Computed values

ordered HfW₀.₅Mo₀.₅N₂ (C2/m), at a pressure of 1.5 GPa; PBEsol; N(E) within ~0.2 eV of EF 0.241 states/eV per atom
SnSi3 (P3m1), on the lattice of GeSi3; PET-MAD-S 1.6 (machine-learned potential); B0 120 GPa
SrZrO3 (Imma); PBEsol; hole conductivity effective mass (directional harmonic mean) 1.191 mₑ
ordered Hf₀.₅Ti₀.₅Si (Cmmm); r²SCAN; N(E) within ~0.2 eV of EF 0.464 states/eV per atom
TiBaO₃ (Amm2); GW (G₀W₀@LDA); computed E_gap 3.79 eV [experimental value: TiBaO3 (P4mm): band gap = 3.4 eV (bulk)]
BaCl₂ (P-62m), -1% uniaxial deformation along [0001]; PBEsol; E(ε) − E(0) 0.403 meV/atom; uniaxial stress σ (positive in tension) -0.394 GPa
ordered Sn₀.₅Ge₀.₂₅Si₀.₂₅O₂ (I-4); LDA; formation energy from the elements -2.16 eV atom⁻¹
Ni₇Pt₂Fe₂Mn (Pmmm), -1% uniaxial deformation along [001]; PBE; atomic volume 12.1 Å^3/atom
cubic Li₃Sb; HSE06@PBE; computed E_gap 1.19 eV [experimental value: band gap = 1.25 eV (β)]
ordered In₀.₈Ga₀.₂P₀.₂As₀.₈ (I4mm); PBE; atomic volume 22.5 Å^3/atom
Ta₂CN (P-6m2), +1.2% uniaxial deformation along [0001]; PBEsol; N(E) within ~0.2 eV of EF 0.531 states/eV per atom; ⟨vF⟩ 3.826 10⁵ m/s
ScB₂N₃ (Fmm2); rev-vdW-DF2; atomic volume 9.9 Å^3/atom